First-principles data

Task: estimate the r²SCAN result for Nb3Cr2Mo4 [P-3m1] (remark: doubtful).
Answer: average DOS within approximately ±0.2 eV of the Fermi level 0.619 states/eV per atom

Q: What does r²SCAN give for Ti5Rh3 [Im-3m]?
A: The average DOS within approximately ±0.2 eV of the Fermi level is 1.123 states/eV per atom, the Voigt–Reuss–Hill shear modulus is 46.04 GPa, the VRH-averaged elastic modulus E is 127.3 GPa, the stiffness matrix element C11 is 235.8 GPa, the stiffness matrix element C12 is 153.2 GPa and the stiffness matrix element C44 is 49.49 GPa.

Q: What does GGA-PBEsol give for CeCu2Al3 [P6/mmm]?
A: The average DOS within approximately ±0.2 eV of the Fermi level is 1.254 states/eV per atom, the electron spin polarization in an energy window around EF is 50.49 % and the maximum local spin moment is 0.452 μ_B.

Q: What does DFT-LDA give for HfTe2 [P63mc]?
A: The average DOS within approximately ±0.2 eV of the Fermi level is 0.280 states/eV per atom.

Task: estimate the DFT-LDA result for Mo2VSi2 [P4/mbm].
Answer: average DOS within approximately ±0.2 eV of the Fermi level 0.856 states/eV per atom

Task: estimate the r²SCAN result for TaMnPd6 [P4/mmm] (under an applied pressure of 10 GPa).
Answer: average DOS within approximately ±0.2 eV of the Fermi level 0.281 states/eV per atom, electron spin polarization in an energy window around EF 19.60 %, Voigt–Reuss–Hill shear modulus 101.8 GPa, VRH-averaged elastic modulus E 267.5 GPa, stiffness matrix element C11 332.0 GPa and stiffness matrix element C12 198.2 GPa

Q: What does r²SCAN give for CoNiAl2 [P4/mmm]?
A: The average DOS within approximately ±0.2 eV of the Fermi level is 0.540 states/eV per atom and the average band velocity magnitude at EF is 3.659 10⁵ m/s.

Q: What does r²SCAN give for FePd7 [Fm-3m] (biaxially strained by +2.25% in the (110) plane)?
A: The average DOS within approximately ±0.2 eV of the Fermi level is 1.055 states/eV per atom, the electron spin polarization in an energy window around EF is -58.39 %, the maximum local spin moment is 3.654 μ_B, the μ_orb of the most magnetic element is 0.066 μ_B, the strain energy per atom is 13.02 meV/atom and the average of the two in-plane principal stresses (tension taken as positive) is 6.224 GPa.

Task: estimate the DFT-LDA result for BaMnAl6 [P4/mmm].
Answer: average DOS within approximately ±0.2 eV of the Fermi level 0.635 states/eV per atom, electron spin polarization in an energy window around EF -39.67 %, Voigt–Reuss–Hill shear modulus 36.49 GPa, VRH-averaged elastic modulus E 93.19 GPa, stiffness matrix element C11 116.6 GPa and stiffness matrix element C12 31.43 GPa

Q: What does optB88-vdW give for Ag2Si3 [P63/mmc] (fixed Ag2Ge3 cell)?
A: The average DOS within approximately ±0.2 eV of the Fermi level is 0.399 states/eV per atom.

Q: What does OFR2 give for LiMoPO [Pmma] (biaxially strained by +1.2% in the (100) plane)?
A: The average DOS within approximately ±0.2 eV of the Fermi level is 0.635 states/eV per atom, the strain energy per atom is 2.273 meV/atom and the average of the two in-plane principal stresses (tension taken as positive) is 2.030 GPa.

Task: estimate the r²SCAN result for Sr2NiReO6 [Fm-3m].
Answer: average DOS within approximately ±0.2 eV of the Fermi level 0.458 states/eV per atom, electron spin polarization in an energy window around EF 100 % and maximum local spin moment 1.712 μ_B